{"formula": "Hf4KN9Nb2", "sg": "Cmcm, No. 63", "xc": "r2SCAN", "formation energy [eV/atom]": -1.49}
{"formula": "Br3CdIn", "sg": "Cmcm, No. 63", "xc": "r²SCAN+rVV10", "formation energy [eV/atom]": -0.92}
{"formula": "GeHg2I6", "sg": "P-3m1, No. 164", "xc": "r²SCAN+D4", "formation energy [eV/atom]": -0.30}
{"formula": "Zr30In4BCBi18", "sg": "P31m", "case": "no spin", "xc": "r2SCAN", "formation energy [eV/atom]": -0.49}
{"formula": "HfO4Pb2", "sg": "P4_2/mbc, No. 135", "xc": "r2SCAN", "formation energy [eV/atom]": -2.33}
{"formula": "ordered SnTe0.25S0.75", "sg": "R3, No. 146", "xc": "r²SCAN+rVV10", "formation energy [eV/atom]": -0.39}
{"formula": "Hf6N7Rb", "sg": "R3m, No. 160", "xc": "r2SCAN", "formation energy [eV/atom]": -1.74}
{"formula": "B2O3", "sg": "P-6", "xc": "r²SCANh", "formation energy [eV/atom]": -2.52, "expt.": "B2O3 (phase not stated): formation enthalpy -302 kcal/mol (298 K, crystalline)"}
{"formula": "Ge7Hf6Pt7Sc", "sg": "R3, No. 146", "xc": "r2SCAN", "formation energy [eV/atom]": -0.84}
{"formula": "CsOTe2Ti2", "sg": "P4/mmm, No. 123", "xc": "r2SCAN", "formation energy [eV/atom]": -1.69}
{"formula": "In2O40Sn19Sr19", "sg": "C2, No. 5", "xc": "HSE06+D3", "formation energy [eV/atom]": -2.00}
{"formula": "FeIr2MnOs", "sg": "I4mm, No. 107", "xc": "r2SCAN", "formation energy [eV/atom]": -0.15}